DFT results

According to r2SCAN, tetragonal Fe3B2 (P4/mbm) (NSP calculation) has a density of 7.73 g/cm³, a cohesive energy of 5.12 eV/atom and a states at Fermi level of 1.268 per eV per atom. According to r2SCAN, monoclinic Pd2V8O15 (C2/c) has a density of 5.57 g/cm³, an energy above competing phases of 192 meV/atom, a cohesive energy of 5.78 eV/atom and a states at Fermi level of 0.21 per eV per atom. At the r2SCAN level, hexagonal ZrTiB4 (P6/mmm) shows a density of 5.37 g/cm³, an energy above competing phases of 19 meV/atom, a cohesive energy of 6.93 eV/atom and a states at Fermi level of 0.11 per eV per atom. According to r2SCAN, SiP (R3m) has a density of 2.28 g/cm³, an energy above competing phases of 5 meV/atom and a cohesive energy of 4.20 eV/atom. When SiP (Cmc21) is measured, the density is 2.4 g/cm³ (powder). At the r2SCAN level, rhombohedral BaNi12Si6 (R-3m) shows a density of 6.67 g/cm³, an energy above competing phases of 74 meV/atom, a cohesive energy of 4.96 eV/atom and a states at Fermi level of 0.58 per eV per atom. According to r2SCAN, hexagonal GaHf3N2 (P63/mmc) has a density of 12.37 g/cm³, an energy above competing phases of 67 meV/atom, a cohesive energy of 6.66 eV/atom and a states at Fermi level of 0.48 per eV per atom. According to r2SCAN, orthorhombic Ti4GaC2 (Cmcm) has a density of 5.21 g/cm³, an energy above competing phases of 36 meV/atom, a cohesive energy of 6.06 eV/atom and a states at Fermi level of 0.50 per eV per atom. According to r2SCAN, LaMn2Si2 (I4/mmm) has a density of 5.48 g/cm³, an energy above competing phases of -79 meV/atom, a cohesive energy of 4.58 eV/atom and a states at Fermi level of 0.58 per eV per atom. At the r2SCAN level, FeB-type ZrGe shows a density of 7.23 g/cm³, an energy above competing phases of -27 meV/atom, a cohesive energy of 5.65 eV/atom and a states at Fermi level of 0.17 per eV per atom. According to r2SCAN, A15 V3As (Pm-3n) has a density of 7.26 g/cm³, an energy above competing phases of -96 meV/atom, a cohesive energy of 4.75 eV/atom and a states at Fermi level of 0.40 per eV per atom. According to r2SCAN, monoclinic SrCa3Hf4O12 (Pm) has a density of 7.14 g/cm³, an energy above competing phases of 8 meV/atom and a cohesive energy of 7.02 eV/atom. At the r2SCAN+rVV10 level, Ca2P2O7·2H2O (P-1) shows a density of 2.63 g/cm³, an energy above competing phases of 10 meV/atom and a cohesive energy of 5.09 eV/atom. In experiments on Ca2P2O7·2H2O (P-1), the density is 2.55 g/cm³ (single crystal). At the r2SCAN+rVV10 level, rhombohedral MgCN2 (R-3m) shows a density of 2.48 g/cm³, an energy above competing phases of -324 meV/atom and a cohesive energy of 5.57 eV/atom. At the r2SCAN level, rhombohedral Ba3In(BO3)3 (R-3) shows a density of 5.27 g/cm³, an energy above competing phases of -32 meV/atom and a cohesive energy of 6.12 eV/atom. According to r2SCAN+rVV10, monoclinic CuTe2 (C2/m) has a density of 7.39 g/cm³, an energy above competing phases of 29 meV/atom, a cohesive energy of 3.06 eV/atom and a states at Fermi level of 0.45 per eV per atom. According to r2SCAN, rhombohedral LiSbTeO6 (R3) has a density of 5.92 g/cm³, an energy above competing phases of 14 meV/atom and a cohesive energy of 4.04 eV/atom.